{"compound": "tetragonal yttrium copper oxide Y2CuO4", "space_group": "I4/mmm", "method": "r2SCAN shifted to the HSE06 gap", "long-wavelength refractive index": 2.21, "high-frequency relative permittivity": 4.86, "refractive index n (λ = 589 nm)": 2.35, "long-wavelength Δn": 0.446, "optical anisotropy Δn (589 nm)": 0.616, "Abbe coefficient": 8.7}